Simulation summary

| formula | space group | functional | result |
|---|---|---|---|
| CaMnPdAs2 | I-4m2, tetragonal | r2SCAN | shortest Mn–As distance 2.54 Å; shortest Pd–As distance 2.54 Å; shortest Ca–As distance 3.22 Å |
| ScPtSi2 | Pnma, orthorhombic | r2SCAN | shortest Pt–Si distance 2.40 Å; dNN(Si–Si) 2.42 Å; shortest Sc–Si distance 2.82 Å |